Simulation summary

NiSrF5 in P42/mmc, tetragonal / r²SCAN+U / theoretical smallest direct band-gap energy Eg,dir 1.90 eV
Ca2BN2(N3) in C2/m / HSE06 / theoretical smallest direct band-gap energy Eg,dir 4.06 eV / mass per unit volume 2.15 g/cm3